{"compound": "POF3 adsorbed on the Rh (111) facet", "method": "rev-vdW-DF2", "remark": "some starts fell apart, so it may be short-lived", "shortest O–Rh bond length between adsorbate and surface [Å]": 2.09, "shortest P–Rh bond length between adsorbate and surface [Å]": 2.27, "intramolecular O–P bond length of the adsorbed species [Å]": 1.76, "length of the longest P-F bond within the adsorbed species [Å]": 1.65}
{"compound": "complexation equilibrium [CrCl(H2O)5]²⁺ + Cl⁻ ⇌ [CrCl2(H2O)4]⁺ + H2O in water", "method": "ωB97M-V/SMD//B3LYP-D4 with 12 explicit outer waters", "remark": "this method missed its lab check; the method's mean absolute error on like measurements is 1.8 log units", "base-10 logarithm of the binding constant K at 25 °C": -0.7, "ΔG°_rxn(25 °C) [kJ mol⁻¹]": 3.9}
{"compound": "amorphous mixed oxide of indium, gallium and zinc in the atomic proportions 1:3:2", "system": "Ga atom (bonded to 4 O at 1.81 to 1.90 Å) (the lower in coupling of 2 such), defect-free, quenched sample 7", "method": "HSE06 on r2SCAN geometries", "remark": "such values missed their lab check; a learned potential made the glass", "quadrupole interaction constant C_Q of the ⁷¹Ga nucleus [MHz]": 10.9}
{"compound": "InGaZnO4 (amorphous, quench rate = 270 K/ps)", "system": "Zn atom (bonded to 5 O at 1.98 to 2.33 Å), defect-free, quenched sample 6", "method": "LAK on r2SCAN geometries", "remark": "such values missed their lab check; a learned potential made the glass", "⁶⁷Zn quadrupole coupling C_Q (eQV_zz/h) [MHz]": 34.3}
{"compound": "reaction SiHN(CH3)2* → N(CH3)2* + SiH* on Si/Ti-terminated C54-TiSi2(131) (axes a < b < c)", "method": "harmonic transition-state theory on rev-vdW-DF2", "remark": "this method missed its lab check on barriers", "log10 k_fwd (s⁻¹) at 200 °C": 10.6, "log10 k_fwd (s⁻¹) at 300 °C": 11.1, "log10 k_fwd (s⁻¹) at 400 °C": 11.5, "log10 of the backward rate constant in site⁻¹ s⁻¹ at 300 °C and unit coverages": 10.0}
{"compound": "bare Cu(111)", "system": "reaction WCl5 → WCl4* + Cl* (dissociative adsorption), 0.88 nm² cell", "method": "rev-vdW-DF2//r2SCAN+rVV10", "remark": "not checked against measurements", "energy of adsorption before reaction, with negative values for bound states [eV]": -1.91, "reaction energy relative to the separated reactants [eV]": -2.02, "best-site reaction energy, separated reactants to product (best of the sites found) [eV]": -2.21}
{"compound": "W_4 cluster adsorbed on Ir(111)", "system": "lowest heaped or upright form", "method": "r2SCAN+rVV10", "closest W···W contact within the cluster [Å]": 2.46, "distance to the nearest surface Ir atom [Å]": 2.47, "Bader net charge on the supported cluster (positive = electron-deficient) [e]": 2.13, "Hirshfeld net spin population N↑ − N↓ of the cluster [Bohr magnetons]": 0.0, "binding energy of the cluster to the surface, relative to the free cluster in the same frozen geometry (positive if bound) [eV]": 15.54}
{"compound": "amorphous SiO2 with 4.1 OH per 100 Å² of surface", "system": "reaction O-H* + Ru(tmm)(CO)3 → O-Ru(CO)3(tmm·H)* (Ru(tmm)(CO)3 = tricarbonyl(trimethylenemethane)ruthenium) at a full inhibitor layer of butanoic acid (bound by nPrCOOH + OH* → C4H7O2* + H2O; 3.4 per nm²), 1.45 nm² cell, gas at 10 Pa", "method": "transition-state theory on r2SCAN+rVV10", "remark": "not checked against measurements; an unconfirmed saddle; one patch of a glass that a learned potential made; the slab has a lower form; with estimated vibrations", "log10 of the attempt frequency for reaction from the adsorbed state in s⁻¹ at 250 °C": 11.9, "log10 of the surface reaction rate constant relative to the adsorbed state, k in s⁻¹, T = 250 °C": -5.6}
{"compound": "gas-phase reaction Ge(SMe)4 → Ge(SMe)3 + SMe", "method": "a collision-limit estimate on PBE0-D3(BJ)", "remark": "not checked against measurements", "log10 of the upper limit to the high-pressure-limit rate constant (s⁻¹) at 200 °C": -12.5, "log10 of the upper limit to the high-pressure-limit rate constant (s⁻¹) at 300 °C": -6.9, "log10 of the upper limit to the high-pressure-limit rate constant (s⁻¹) at 400 °C": -2.9}
{"compound": "gamma-InSe", "space_group": "R3m", "system": "interstitial N, with the pure elements as reservoirs", "method": "HSE", "remark": "a lower state may be missing; not checked against measurements", "formation energy with the Fermi level at midgap [eV]": 2.73, "q minimizing the formation energy E_f(q) at EF = Eg/2 above the VBM [e]": -1, "formation energy in the +1 charge state with the Fermi level at the valence band maximum [eV]": 2.94, "formation energy in the 0 charge state with the Fermi level at the valence band maximum [eV]": 2.97, "formation energy in the -1 charge state with the Fermi level at the valence band maximum [eV]": 3.31}
{"compound": "diamond cubic silicon", "system": "(C(i)–C(i)) defect complex, charge -1, spin 1/2, about Cs symmetry, nucleus: Si with 4 Si at 2.31 to 2.36 Å, 3.35 Å from the atom with the most spin, mean of 2 alike", "method": "r2SCAN on HSE06 geometries", "remark": "the isotropic part lacks core polarization", "isotropic ²⁹Si hyperfine parameter A_iso [MHz]": -54.9, "b(²⁹Si) (A∥ = a + 2b) [MHz]": -4.18}
{"compound": "alpha-alumina", "system": "(C(Al)–C(O)) defect complex, charge -1", "method": "r²SCAN", "remark": "such values missed their lab check", "oxygen 1s initial-state core-level shift (CLS) in binding energy with respect to the pristine crystal, for the one atom with the lower value among 2 inequivalent types 3.2 Å from the center of the defect [eV]": -0.40, "initial-state chemical shift of the oxygen 1s binding energy, referenced to the perfect lattice, for the atom with the higher value of 2 distinct kinds lying 3.2 Å from the centre of the defect [eV]": -0.16, "initial-state O 1s core-level binding energy shift relative to the pristine crystal for an atom 3.3 Å from the defect center [eV]": -1.58, "initial-state O 1s core-level binding energy shift relative to the pristine crystal for an atom 3.4 Å from the defect center [eV]": -0.45}
{"compound": "surface decomposition of Ta(CH3)* to Ta(CH2)* + H* on the Al termination of Al3Ta(110)", "method": "rev-vdW-DF2", "remark": "this method missed its lab check; the barrier may be too low, as DFT didn't follow the whole path", "activation barrier relative to the adsorbed reactant [eV]": 0.66}
{"compound": "conversion of Br2 and GeH2(GeH3)2 to HBr and GeHBr(GeH3)2 in an aqueous medium", "system": "undissociated molecules at 1 mol/L in pure water, no explicit solvent", "method": "LC-ωPBE-D3(BJ)/SMD//B3LYP-D4", "remark": "checked against only a few measurements", "ΔG at 25 °C [kJ mol⁻¹]": -195.6}
{"compound": "gas-phase electron-impact dissociative ionization RhH(CO)4 + e⁻ → CO⁺ + RhH(CO)3 + 2e⁻", "method": "PBE0-D3(BJ)//ωB97X-D3(BJ)", "remark": "not checked against measurements", "thermochemical threshold at 0 K [eV]": 14.84}
{"compound": "CN adsorbed on Si-terminated tetragonal WSi2(112)", "method": "rev-vdW-DF2", "shortest C–Si bond length between adsorbate and surface [Å]": 1.86, "intramolecular C–N bond length of the adsorbed species [Å]": 1.17}